DFT results

- α-quartz silicon(IV) oxide, Bi substituting for Si, total spin moment of 1 μB in the 0 charge state and 0 μB in the -1 charge state: HSE06 (remark: other motions may carry the capture; one vibration describes it poorly; such barriers missed their lab check, and real ones can be far lower) Marcus-theory energy barrier to electron capture, initial charge 0 1.83 eV
- wurtzite AlN in which Ca replaces 8.33% of the cations and O replaces 8.33% of the anions, zero stress, one Al44Ca4N44O4 special quasirandom structure (SQS): LDA (remark: the same calculation in r2SCAN+rVV10 missed its lab check) thickness-mode electromechanical coupling coefficient kt² 10.8 %